Computed values

r2SCAN ΔSCF on r2SCAN+rVV10 geometries predicts that an N atom (in C6H18N3Sn; bonded to 2 C and Sn; accepting an H bond from O; one of 2 alike) of the adsorbed product of the step O-H* + Sn(NMe2)4 → O-Sn(NMe2)3* + HNMe2 on α-cristobalite SiO$_2$ (101) with silanol number α$_{OH}$ = 4.9 nm⁻² (single silanols) (coverage 0.61 × 10¹⁴ cm⁻²) (remark: not checked against measurements; the product may have lower forms) has a ΔBE(N 1s) relative to N bound to 2 C and Sn in TDMASn vapor of 1.32 eV, a N 1s core-level shift in the initial-state approximation, referenced to N bonded to 2 C and Sn in gaseous tetrakis(dimethylamino)tin of 1.85 eV and a final-state (screening) part of the N 1s shift (relative to N bonded to 2 C and Sn in gaseous Sn(NMe2)4) of -0.53 eV.